Simulation summary

Formula; Case; Theory; Remark; ΔE_seg,FS from substitutional bulk Ru, minimum-energy site on either fracture surface, negative if bound [eV]
Zr at the Σ13 (314̄0)[0001] symmetric tilt grain boundary in hcp Ru; solute concentration at the boundary of 1 atom/0.83 nm²; r2SCAN meta-GGA; "not checked against measurements; the host has moments that may be an artifact"; -1.90